Formula & Case & Functional & Remark & Zinc-67 quadrupolar coupling C_Q [MHz] \\
\hline
InGaZnO4 in the amorphous phase & Zn atom (bonded to 4 O; 3.93 Å from the defect) at interstitial H (charge -1; as H on metal; nearest metals Ga at 1.6 Å, Zn at 2.9 Å, Ga at 3.2 Å, In at 3.2 Å and Ga at 3.3 Å) & HSE06 on r2SCAN geometries & such values missed their lab check; a learned potential made the glass; usually not the lowest form at this charge & 16.1 \\